crystal & symmetry & case & theory & remark & surface formation energy [J/m2] \\
\hline
(001) CsNdIr$_4$Si$_4$ surface & No. 123 & - & r2SCAN meta-GGA & - & 0.35 \\
Zr3Ru4Bi & P4/mmm & (100) surface & r2SCAN+rVV10 & - & 1.79 \\
(100) Tl$_4$TiO$_4$ surface & No. 86 & - & r2SCAN+rVV10 & - & 0.23 \\
(10$\bar{1}$0) B$_3$AsP$_2$ surface & No. 156 & - & r2SCAN meta-GGA & - & 1.41 \\
Ru3OsGeSi3 & P21 & (021) surface & r2SCAN meta-GGA & may be polar & 2.19 \\
AlTi6O3 & I4mm & (001) surface & r2SCAN meta-GGA & - & 0.72 \\
(114) ordered TiCuGe$_{0.5}$Si$_{0.5}$ surface & No. 107 & - & r2SCAN meta-GGA & - & 1.94 \\
(10$\bar{1}$2) Ti$_3$WC$_4$ surface & No. 194 & - & DFT (PBEsol) & - & 3.12 \\